Computed values

Task: estimate the DFT (r2SCAN) result for GePt2SiTi2 (Pm, No. 6).
Answer: n-type DOS effective mass 1.0 mₑ, effective density of states in the conduction band at 300 K 2.7e+19 cm⁻³, E_CB2 − E_CB1 0.02 eV, hole effective mass mh* 1.2 mₑ, m*_DOS,h 4.3 mₑ and effective DOS Nv (T = 300 K) 2.3e+20 cm⁻³

Task: estimate the r2SCAN+rVV10 result for AgCl6CsSc (C2, No. 5).
Answer: n-type DOS effective mass 5.5 mₑ, effective density of states in the conduction band at 300 K 3.3e+20 cm⁻³, gap to the next-higher conduction band in the same spin channel 3.03 eV, separation between Ec↑ and Ec↓ 3.12 eV, hole effective mass mh* 5.9 mₑ and m*_DOS,h 3.8 mₑ

Task: estimate the DFT (r2SCAN) result for Bi5TiNbWO15 (C2).
Answer: n-type DOS effective mass 2.2 mₑ, effective density of states in the conduction band at 300 K 8.1e+19 cm⁻³, E_CB2 − E_CB1 0.69 eV, hole effective mass mh* 3.6 mₑ, m*_DOS,h 4.5 mₑ and effective DOS Nv (T = 300 K) 2.4e+20 cm⁻³

Task: estimate the r2SCAN+rVV10 result for I6K2Tc (P21/c, No. 14).
Answer: n-type DOS effective mass 2.4 mₑ, effective density of states in the conduction band at 300 K 9.4e+19 cm⁻³, gap to the next-higher conduction band in the same spin channel 0.06 eV, hole effective mass mh* 3.2 mₑ, m*_DOS,h 6.5 mₑ and effective DOS Nv (T = 300 K) 4.2e+20 cm⁻³

Q: What does r2SCAN+rVV10 give for Cs2I5Sc (I4mm, No. 107)?
A: The n-type DOS effective mass is 5.8 mₑ, the effective density of states in the conduction band at 300 K is 3.5e+20 cm⁻³, the E_CB2 − E_CB1 is 0.07 eV, the hole effective mass mh* is 1.5 mₑ, the m*_DOS,h is 3.8 mₑ and the effective DOS Nv (T = 300 K) is 1.9e+20 cm⁻³.

Task: estimate the r2SCAN+rVV10 result for I3OY2 (C2/m, No. 12).
Answer: n-type DOS effective mass 1.1 mₑ, effective density of states in the conduction band at 300 K 2.9e+19 cm⁻³, E_CB2 − E_CB1 1.10 eV, hole effective mass mh* 6.2 mₑ, m*_DOS,h 7.5 mₑ and effective DOS Nv (T = 300 K) 5.2e+20 cm⁻³

Task: estimate the r2SCAN+U+rVV10 result for TlFe2Br6Cl2 (P-3).
Answer: n-type DOS effective mass 0.34 mₑ, effective density of states in the conduction band at 300 K 5.1e+18 cm⁻³, gap to the next-higher conduction band in the same spin channel 4.46 eV, separation between Ec↑ and Ec↓ 1.10 eV, hole effective mass mh* 13 mₑ and m*_DOS,h 11 mₑ

Task: estimate the r2SCAN+rVV10 result for AuBaSeTe2Y (Cmcm, No. 63).
Answer: n-type DOS effective mass 0.73 mₑ, effective density of states in the conduction band at 300 K 1.6e+19 cm⁻³, E_CB2 − E_CB1 0.17 eV, hole effective mass mh* 0.39 mₑ, m*_DOS,h 0.46 mₑ and effective DOS Nv (T = 300 K) 7.9e+18 cm⁻³

Task: estimate the r2SCAN+rVV10 result for Cl6Fr2LaTl (Fm-3m, No. 225).
Answer: n-type DOS effective mass 23 mₑ, effective density of states in the conduction band at 300 K 2.8e+21 cm⁻³, E_CB2 − E_CB1 0.02 eV, hole effective mass mh* 0.67 mₑ, m*_DOS,h 1.6 mₑ and effective DOS Nv (T = 300 K) 5e+19 cm⁻³

Task: estimate the DFT (r2SCAN) result for FeCm4OS6 (P63mc).
Answer: n-type DOS effective mass 5.5 mₑ, effective density of states in the conduction band at 300 K 3.3e+20 cm⁻³, gap to the next-higher conduction band in the same spin channel 0.10 eV, separation between Ec↑ and Ec↓ 1.27 eV, hole effective mass mh* 13 mₑ and m*_DOS,h 6.5 mₑ

Task: estimate the DFT (r2SCAN) result for Li7NpSe6 (R3).
Answer: n-type DOS effective mass 5.8 mₑ, effective density of states in the conduction band at 300 K 3.5e+20 cm⁻³, gap to the next-higher conduction band in the same spin channel 0.04 eV, hole effective mass mh* 2.8 mₑ, m*_DOS,h 3.7 mₑ and effective DOS Nv (T = 300 K) 1.8e+20 cm⁻³

Task: estimate the r2SCAN+rVV10 result for AgAlSe4Si (I-4, No. 82).
Answer: n-type DOS effective mass 0.30 mₑ, effective density of states in the conduction band at 300 K 4.2e+18 cm⁻³, E_CB2 − E_CB1 0.43 eV, hole effective mass mh* 1.5 mₑ, m*_DOS,h 4.1 mₑ and effective DOS Nv (T = 300 K) 2.1e+20 cm⁻³

Task: estimate the r2SCAN+rVV10 result for C14H26N4 (P-1, No. 2).
Answer: n-type DOS effective mass 4.0 mₑ, effective density of states in the conduction band at 300 K 2e+20 cm⁻³, E_CB2 − E_CB1 1.14 eV, hole effective mass mh* 7.1 mₑ, m*_DOS,h 5.8 mₑ and effective DOS Nv (T = 300 K) 3.5e+20 cm⁻³

Task: estimate the DFT (r2SCAN) result for AlIrNiTi (F-43m, No. 216).
Answer: n-type DOS effective mass 3.8 mₑ, effective density of states in the conduction band at 300 K 1.9e+20 cm⁻³, gap to the next-higher conduction band in the same spin channel 0.25 eV, hole effective mass mh* 0.59 mₑ, m*_DOS,h 3.1 mₑ and effective DOS Nv (T = 300 K) 1.4e+20 cm⁻³

Q: What does r2SCAN+U give for CaCo2(PO4)2 (P-1)?
A: The n-type DOS effective mass is 20 mₑ, the effective density of states in the conduction band at 300 K is 2.3e+21 cm⁻³, the gap to the next-higher conduction band in the same spin channel is 0.07 eV, the separation between Ec↑ and Ec↓ is 0.35 eV, the hole effective mass mh* is 27 mₑ and the m*_DOS,h is 13 mₑ.

Task: estimate the DFT (r2SCAN) result for BaMgO2 (Cmcm, No. 63).
Answer: n-type DOS effective mass 0.65 mₑ, effective density of states in the conduction band at 300 K 1.3e+19 cm⁻³, E_CB2 − E_CB1 1.36 eV, hole effective mass mh* 2.0 mₑ, m*_DOS,h 3.8 mₑ and effective DOS Nv (T = 300 K) 1.9e+20 cm⁻³

Task: estimate the DFT (r2SCAN) result for H5NaO6P2 (Cc, No. 9).
Answer: n-type DOS effective mass 1.7 mₑ, effective density of states in the conduction band at 300 K 5.4e+19 cm⁻³, E_CB2 − E_CB1 0.02 eV, hole effective mass mh* 4.2 mₑ, m*_DOS,h 3.5 mₑ and effective DOS Nv (T = 300 K) 1.7e+20 cm⁻³

Q: What does r2SCAN+rVV10 give for Au3NaSe4Zr (P-43m, No. 215)?
A: The n-type DOS effective mass is 0.10 mₑ, the effective density of states in the conduction band at 300 K is 8.3e+17 cm⁻³, the E_CB2 − E_CB1 is 1.83 eV, the hole effective mass mh* is 0.62 mₑ, the m*_DOS,h is 1.3 mₑ and the effective DOS Nv (T = 300 K) is 3.7e+19 cm⁻³.

Q: What does r2SCAN+rVV10 give for AsCaSe3 (P21/c, No. 14)?
A: The n-type DOS effective mass is 2.2 mₑ, the effective density of states in the conduction band at 300 K is 8.3e+19 cm⁻³, the E_CB2 − E_CB1 is 0.11 eV, the hole effective mass mh* is 1.7 mₑ, the m*_DOS,h is 3.2 mₑ and the effective DOS Nv (T = 300 K) is 1.4e+20 cm⁻³.

Q: What does r2SCAN+rVV10 give for K2N2Se (C2/c, No. 15)?
A: The n-type DOS effective mass is 2.0 mₑ, the effective density of states in the conduction band at 300 K is 7.2e+19 cm⁻³, the E_CB2 − E_CB1 is 0.00 eV, the hole effective mass mh* is 2.9 mₑ, the m*_DOS,h is 9.3 mₑ and the effective DOS Nv (T = 300 K) is 7.1e+20 cm⁻³.

Task: estimate the r2SCAN+rVV10 result for RbC2N2I3 (Pmmn).
Answer: n-type DOS effective mass 2.2 mₑ, effective density of states in the conduction band at 300 K 8.2e+19 cm⁻³, E_CB2 − E_CB1 0.18 eV, hole effective mass mh* 2.8 mₑ, m*_DOS,h 7.3 mₑ and effective DOS Nv (T = 300 K) 4.9e+20 cm⁻³

Q: What does DFT (r2SCAN) give for CsPm(SeO4)2 (P-3)?
A: The n-type DOS effective mass is 0.62 mₑ, the effective density of states in the conduction band at 300 K is 1.2e+19 cm⁻³, the E_CB2 − E_CB1 is 1.11 eV, the hole effective mass mh* is 7.2 mₑ, the m*_DOS,h is 11 mₑ and the effective DOS Nv (T = 300 K) is 9.7e+20 cm⁻³.

Task: estimate the r2SCAN+U result for ClFe3Na2O14P4Rb (C2/c, No. 15).
Answer: n-type DOS effective mass 13 mₑ, effective density of states in the conduction band at 300 K 1.2e+21 cm⁻³, gap to the next-higher conduction band in the same spin channel 0.00 eV, m*_DOS,h 23 mₑ, effective DOS Nv (T = 300 K) 2.8e+21 cm⁻³ and energy separation to the next valence band of the same spin 0.00 eV

Task: estimate the DFT (r2SCAN) result for CaMgF4 (C2/c).
Answer: n-type DOS effective mass 0.57 mₑ, effective density of states in the conduction band at 300 K 1.1e+19 cm⁻³, E_CB2 − E_CB1 1.51 eV, hole effective mass mh* 8.9 mₑ, m*_DOS,h 9.6 mₑ and effective DOS Nv (T = 300 K) 7.5e+20 cm⁻³